## a-Si3N4 with an areal density of 4.3 per nm² for NH2 and 4.3 per nm² for NH, Mo(CO)6 adsorbed on a full inhibitor layer of 1,2,4-triazole (bound by triazole + NH2* → C2H2N3* + NH3; 3.4 per nm²), less one molecule per cell,, 1.16 nm² supercell
transition-state theory on r2SCAN+rVV10 results
remark: not checked against measurements; one patch of a glass that a learned potential made; the slab has a lower form; with estimated vibrations
Arrhenius activation energy of molecular desorption at 250 °C: 0.61 eV
log10(A_des / s⁻¹) for molecular desorption at 250 °C: 16.4
log10 of the molecular desorption rate constant in s⁻¹ at 150 °C: 9.2
log10 of the molecular desorption rate constant in s⁻¹ at 250 °C: 10.6
log10 of the molecular desorption rate constant in s⁻¹ at 350 °C: 11.5

## a-SiO2 with a surface OH coverage of 4.1 per nm², Mo(CO)6 adsorbed on a full inhibitor layer of butyl(dimethylamino)dimethylsilane (bound by SiMe2(nBu)(NMe2) + H* → SiC6H15* + C2H7N; 2.1 per nm²), less one molecule per cell,, 1.45 nm² supercell
transition-state theory on ωB97M-V//r2SCAN+rVV10 results
remark: not checked against measurements; one patch of a glass that a learned potential made; the slab has a lower form; with estimated vibrations
Arrhenius activation energy of molecular desorption at 250 °C: 0.48 eV
log10 of the molecular desorption rate constant in s⁻¹ at 150 °C: 10.6
log10 of the molecular desorption rate constant in s⁻¹ at 250 °C: 11.8
log10 of the molecular desorption rate constant in s⁻¹ at 350 °C: 12.5